Computed values

r2SCAN run on 3C-SiC (F-43m), Mn on Si's site, charge +1, 2 unpaired electrons finished: distance from Mn to C (the 4 nearest C) = 1.91 Å, stretching force constant between Mn and C (the 4 nearest C) = 10.1 eV/Å²